PBEsol ΔSCF on r2SCAN+rVV10 geometries run on Y2O3(111) (bixbyite, fluorinated, bridging F at 3.1 nm⁻²), C atom (in C5HF6O2; bonded to 3 F and C; C-F 1.33 to 1.35 Å, C-C 1.54 Å) of reacted hexafluoroacetylacetone (enol) (split into C5HF6O2 (on Y) and H (on O)), adsorbate coverage of 0.52 per nm² (remark: not checked against measurements; other products may be lower; less sure, as electrons probably drifted into a level that the hole pulls down) finished: C 1s CLS (reference: C in gas-phase Hhfac, bonded to 3 F and C, heavy-neighbour distances 1.34, 1.34, 1.34, 1.52 Å) = -1.67 eV